Simulation summary

corundum (Al₂O₃), La replacing Al adjacent to interstitial O (La_Al–Oᵢ), charge +2, spin 1, about C1 symmetry, nucleus: O with 3 Al at 1.85 to 1.95 Å and 1 La at 2.54 Å, 6.03 Å from the atom with the most spin / DD-PBE0 on HSE06 geometries / isotropic hyperfine parameter a for ¹⁷O: -7.54 MHz / anisotropic part b of the ¹⁷O hyperfine interaction (A∥ = a_iso + 2b): -4.11 MHz / eQV_zz/h at the ¹⁷O nucleus: 2.50 MHz / local spin population from Voronoi analysis: 0.049 electrons